Calculated properties

formula & symmetry & system & functional & theoretical E$_{g}$ [eV] \\
\hline
YZr$_{5}$Zn$_{6}$ & Immm & (0 0 1)-oriented surface, 14.1 Å slab & hybrid DFT (HSE06) & 0.00 \\